PBEsol ΔSCF on r2SCAN+rVV10 geometries gives a Hf atom (bonded to 10 C and 2 Cl, and to O of the surface) of intact adsorbed HfCp2Cl2 on hydroxylated monoclinic HfO₂(-111) surface (2.3 terminal OH/nm², 2.3 bridging OH/nm²) (coverage 0.76 × 10¹⁴ cm⁻²) (remark: not checked against measurements; less sure for a transition metal in a compound) a core-level Hf 4f7/2 binding-energy shift (relative to Hf bonded to 2 Cl and 10 C in gaseous HfCp2Cl2) of -0.64 eV.